First-principles data

IrTa (Pmma), Cr atom occupying an Ir lattice site (site 1 of 2), 1 in 12; PBEsol; DOS near EF (about ±0.4 eV) 0.812 states/eV per atom
Ge7Si5C2 (R3m); LDA (remark: doubtful: it includes the strain energy of another functional's geometry); heat of formation 0.36 eV per atom
Pt3VS2Se6, Rh atom occupying a Pt lattice site (site 3 of 3) in a sheet, 16.7% Rh; WC; E_vac − E_VBM 5.25 eV
In2S3 (Fddd), (010) surface, 5.4 Å film; PBEsol; E_surf 0.23 J m-2
Hg3MgSe2Te2 (Pmm2), neutral Cu in an interstitial position, 32-atom cell, from the pure elements; PBEsol; formation energy 1.24 eV
Nb5Se2 (I4/mmm); MVS; DOS near EF (about ±0.4 eV) 0.616 states/eV per atom
Al4SrO7 (C2/c), As atom occupying an Al lattice site (site 1 of 2), 1 in 16; PBEsol; calculated widest gap in the density of states around EF 3.410 eV; calculated energy gap between occupied and unoccupied states 3.410 eV; vs experimental value: Al4SrO7 (C2/c): optical gap = 5.11 eV (powder, doped with 15% Dy3+, combustion synthesis, UV absorption)
NiAu4Ag (P4/mmm), (101) surface, 11.1 Å film; HSEsol; DOS near EF (about ±0.2 eV) 0.368 states/eV per atom
GaZnHf4 (P4/mcc), Si atom occupying a Ga lattice site, 1 in 4; vdW-DF3-opt1; DOS near EF (about ±0.4 eV) 1.063 states/eV per atom
Sr3Rh7Cu2 (C2/m), neutral Cu vacancy, 36-atom cell; HSE12s; DOS near EF (about ±0.4 eV) 0.607 states/eV per atom
InHg2CuS4 (Pmn21), Ni atom occupying a Cu lattice site, 1 in 4; r2SCAN+rVV10; total spin moment ms of the cell 1.074 μ_B; maximum local spin moment 0.933 μ_B
PtIrTe6 (R-3); r2SCAN; V/N 25.6 Å^3/atom